Simulation summary

According to MACE-MPA-0 (machine-learned potential), Mg2H2SiO5 (space group Imm2) (remark: without LO-TO splitting) has a highest zone-center phonon frequency of 3595 cm-1.